Task: estimate the GLLB-SC result for HgZn3Te4 in Pmm2, No. 25.
Answer: hole mass (harmonic mean over directions) 0.170 m_e

Task: estimate the HSE12s result for BaMgB2O5 in C2 (remark: doubtful).
Answer: hole mass (harmonic mean over directions) 2.827 m_e

Q: What does DFT-PBEsol give for BaSrPb4Te6 in C2/m?
A: The hole mass (harmonic mean over directions) is 0.181 m_e, the shear modulus (Hill average) is 20.48 GPa, the Young's modulus (Hill average) is 52.52 GPa, the highest zone-centre vibration of the computed cell is 146.6 cm⁻¹, the energy of mixing from SrPb2Te3 and BaPb2Te3 in the Immm structure is -0.531 meV/atom and the Poisson's ratio (Hill average) is 0.282.

Task: estimate the DFT-r2SCAN result for K2RuZnC6N6 in Fm-3m, No. 225.
Answer: hole mass (harmonic mean over directions) 1.830 m_e

Q: What does optB86b-vdW give for Sb2S2Te in R3m, No. 160?
A: The hole mass (harmonic mean over directions) is 0.318 m_e.

Q: What does DFT-r2SCAN give for Sn2Zn2SSe3 in R3m?
A: The hole mass (harmonic mean over directions) is 0.651 m_e.

Task: estimate the DFT-PBEsol result for YTeF in Cmcm, No. 63.
Answer: hole mass (harmonic mean over directions) 0.402 m_e, shear modulus (Hill average) 23.91 GPa, Young's modulus (Hill average) 61.52 GPa, highest zone-centre vibration of the computed cell 431.4 cm⁻¹, Poisson's ratio (Hill average) 0.287 and longitudinal speed of sound in a polycrystal 3.837 km/s

Q: What does r²SCAN+D3(BJ)-ATM give for BaSrYAsO6 in F-43m, No. 216 (remark: doubtful)?
A: The hole mass (harmonic mean over directions) is 1.414 m_e.